monoclinic HfO₂ in P2₁/c, substitutional Sc impurity at the Hf site next to a substitutional Ta impurity at the Hf site, charge -1, spin 1/2, about C1 symmetry, nucleus: Ta with 7 O at 2.01 to 2.24 Å, part of the defect and with the most spin by HSE06 hybrid DFT (remark: transition-metal guests' couplings missed their lab check; much of the isotropic part may be the PAW potential's error; the PAW potential made test molecules' isotropic parts too large; the orbital term is left out, and may be large; the isotropic part lacks core polarization; in a test radical the isotropic part was over 25% off the all-electron value) => Fermi contact term of the ¹⁸¹Ta hyperfine coupling -461 MHz
baddeleyite (ZrO₂), substitutional Ta impurity at the Zr site next to an O vacancy defect, charge 0, spin 1/2, on the O site with 4 Zr at a mean 2.21 Å, about C1 symmetry, nucleus: Ta with 6 O at 2.03 to 2.22 Å, part of the defect and with the most spin by PBEsol on HSE06 geometries (remark: transition-metal guests' couplings missed their lab check; much of the isotropic part may be the PAW potential's error; the PAW potential made test molecules' isotropic parts too large; the orbital term is left out, and may be large; the isotropic part lacks core polarization) => Fermi contact term of the ¹⁸¹Ta hyperfine coupling -134 MHz